Calculated properties

We ran SevenNet-0 (machine-learned potential) on SrCuF$_{6}$ (R-3m, #166) and found that its B$_{0}$ is 52 GPa.